We ran r²SCAN on Ti5NbC3 in No. 12 and found that its density is 5.10 g/cm³, its energy above competing phases is 42 meV/atom, its cohesive energy is 6.56 eV/atom and its states at Fermi level is 0.56 per eV per atom.